DFT results

At the DFT (r2SCAN) level, Ni2Pt3 in Cmmm shows a largest atom-resolved magnetic moment of 1.02 μ_B, a J_s of 0.48 T, an absolute value of the spin polarization at E_F of 60 % and an E(lowest non-FM order) − E(FM) of 10 meV per magnetic atom.